Formula & System & Method & Remark & Fermi energy measured from the bottom of the conduction band for rigid filling of the undoped host bands with as many electrons [eV] & Fermi-level density of states N(E$_{F}$) for the same number of electrons in rigid host bands [per eV per cm³] \\
\hline
H-doped In$_{2}$O$_{3}$ (Ia-3, 4.8×10²⁰ cm⁻³, 1.04% of O sites substituted) & periodic neutral impurities, r2SCAN lattice of the undoped host, spin-orbit coupling neglected & LAK on r2SCAN geometries & not checked against measurements & 0.813 & 1.1e+21 \\